DFT results

## BeZn2S3 (P3m1)
PET-MAD-S 1.6 (machine-learned potential) results
bulk modulus K: 80 GPa

## Na2TaNbO6 (R3)
MACE-MPA-0+D3(BJ) (machine-learned potential) results
bulk modulus K: 126 GPa

## Zn2SiGeP4 (I-4)
DFT (LDA) results
bulk modulus K: 93 GPa

## ZnCd3Se2STe (Pm)
PET-MAD-S 1.6 (machine-learned potential) results
bulk modulus K: 49 GPa

## GaAl5P5As (Cm)
PET-MAD-S 1.6 (machine-learned potential) results
bulk modulus K: 77 GPa

## ThSe2S (Pm)
r²SCAN+D3(BJ) results
bulk modulus K: 31 GPa

## Zn4ZrP2As2 (P4/mmm)
DFT (LDA) results
bulk modulus K: 91 GPa

## GaAlAsSb (Pmm2)
PBE+D3(BJ) results
bulk modulus K: 60 GPa

## TiHf2NbO8 (C2/m)
DFT (LDA) results
bulk modulus K: 240 GPa

## Al6As3SbP2 (Cm)
DFT-PBEsol results
bulk modulus K: 73 GPa

## NaLiZn3Te4 (P-43m)
DFT-PBEsol results
bulk modulus K: 35 GPa

## MgCdZnO3 (Imm2)
MACE-MPA-0 (machine-learned potential) results
bulk modulus K: 105 GPa